orthorhombic SnFeLa₄ (Immm, orthorhombic) by r2SCAN+SOC → Fe orbital moment for magnetization along the c axis 0.032 Bohr magnetons, m_orb(Fe) for M ∥ b 0.033 Bohr magnetons
tetragonal Ga₂Cu₅Fe (P4/mmm, tetragonal) by r2SCAN+SOC → Fe orbital moment for magnetization along the c axis 0.057 Bohr magnetons, Fe orbital moment for magnetization along the a axis 0.052 Bohr magnetons
BaCr2As2 (I4/mmm) by r2SCAN+SOC → Cr orbital moment for magnetization along the c axis -0.012 Bohr magnetons, Cr orbital moment for magnetization along the a axis -0.013 Bohr magnetons
monoclinic TcPdI₆ (C2/m, monoclinic) by r2SCAN+SOC → m_orb(Tc) for M ∥ b 0.170 Bohr magnetons, orbital magnetic moment of technetium with spins along [0.97 0 1] 0.125 Bohr magnetons